DFT results

Crystal & Space group & Case & Method & Calculated smallest direct gap [eV] \\
\hline
Mg$_3$Cd$_4$HgS$_8$ & Pm & keeping the Mg$_3$Cd$_4$HgSe$_8$ lattice & PW91 & 1.087 \\